DFT results

| crystal | system | theory | remark | energy relative to the wurtzite phase [meV per formula unit] |
|---|---|---|---|---|
| layered hexagonal (held flat) AlN with Sr on 8.33% of the cation sites and Sn on 8.33% of the cation sites | stress-free, one quasi-random Al40Sr4Sn4N48 cell | r2SCAN+rVV10 | not checked against measurements | 308.3 |
| rock salt GaN with Zn on 8.33% of the cation sites and Ge on 8.33% of the cation sites | stress-free, one quasi-random Ga40Zn4Ge4N48 cell | r²SCAN | the same calculation in r2SCAN+rVV10 missed its lab check | 889.6 |
| cubic rocksalt (B1) ZnO with sodium and yttrium substituting 8.33% and 8.33% of the cations, respectively | σ = 0, single SQS configuration, Zn40Na4Y4O48 | r2SCAN+rVV10 | this method missed its lab check | 44.1 |
| rock salt Zn0.67Mg0.33O with Al on 8.33% of the cation sites and compensating vacancies on 4.17% of the cation sites | stress-free, one quasi-random Zn26Mg16Al4O48 cell | LDA | the same calculation in r2SCAN+rVV10 missed its lab check | -21.0 |